At the DFT (r2SCAN) level, a Zn atom (with a share of the trapped electrons; neighbours O at 2.01 and 2.05 Å; nearest metal Zn at 2.43 Å; 2.66 Å from the defect) at interstitial H (charge -1; as a hydroxyl; nearest metals Ga at 2.5 Å, Zn at 2.6 Å, Ga at 2.7 Å, Zn at 2.7 Å and Zn at 2.7 Å) in amorphous Ga-Zn-O with Ga:Zn = 1:2 (remark: not checked against measurements; a learned potential made the glass; metals trap two of the electrons, and in HSE06 such forms are almost never as stable as charge +1; without the cell's charged background, about 0.2 eV higher per unit of positive charge; with the core hole its sign may differ) shows an initial-state Zn 1s binding-energy shift (relative to its element's mean in the defect-free film) of 0.52 eV and an initial-state Zn 1s binding-energy shift (relative to the same atom without the defect) of 0.45 eV.

According to r2SCAN+rVV10 on rev-vdW-DF2 geometries, an ordered monolayer of the amine C12H27N (R-NH2 → RNH2*, R = dodecyl) on bare wurtzite ZnO(10-10) (3.98 molecules per nm², 2 per cell) (remark: not checked against measurements) has a reaction energy per molecule (from the uncoated surface and the gas, negative if favourable) of -2.37 eV.

At the HISS level, a regular Hf-O bond in the near-interface region of HfSiO4 on the (001) surface of Si (1.4 Å into the amorphous HfSiO4 from interface 1, the upper (001) face of Si against HfSiO4, total charge 0, reaction: Hf-O + H2 → Hf-H + H-O) (remark: one path at one site in one model; not checked against measurements) shows an energy of the initial state relative to the neutral site alone and H2 in the gas of 0.23 eV, an energy of the transition state relative to the neutral site alone and H2 in the gas of 2.70 eV and an energy of the final state relative to the neutral site alone and H2 in the gas of 2.50 eV.

At the r2SCAN on r2SCAN+rVV10 geometries level, a C atom (in C2H6N; bonded to 3 H and N; one of 2 alike) of the adsorbed product of the step Hf(NMe2)3* → Hf(NMe2)2* + NMe2* (earlier: Hf(NMe2)4 dissociates at its bond to NMe2) on adsorbate-free Ge(100) with buckled Ge-Ge dimers in a p(2×2) arrangement (θ = 0.78 nm⁻²) (remark: the product may have lower forms) shows a Bader charge of C (ground state) of 0.36 e, a Bader charge of C (with the core hole, counting its charge) of -0.77 e, an adsorbate's gain of Bader electrons with the core hole (which overstates the charge transfer) of 0.18 and a range of the initial-state C 1s shifts over the like atoms (highest less lowest) of 0.05 eV.